DFT-PBE run on Sc2O2Se [I-4m2] finished: directionally averaged hole effective mass (harmonic mean) = 1.410 m_0, Hill-averaged shear modulus G_H = 29.91 GPa, Hill-averaged Young's modulus = 82.55 GPa, elastic constant C11 = 153.7 GPa, elastic constant C12 = 126.9 GPa